First-principles data

Ru [P63/mmc], ordered alloy with Ir on 1 of 16 Ru sites, neutral Ru15Ir cell of symmetry P-6m2, in tension along [0001], other stresses relaxed / PBEsol / true tensile stress (at 10.6% tensile strain) 46.2 GPa / true tensile stress (at 10.9% tensile strain) 45.7 GPa / true tensile stress (at 11.2% tensile strain) 46.5 GPa / true tensile stress (at 11.5% tensile strain) 46.6 GPa / true tensile stress (at 11.8% tensile strain) 46.6 GPa / true tensile stress (at 12.5% tensile strain) 46.3 GPa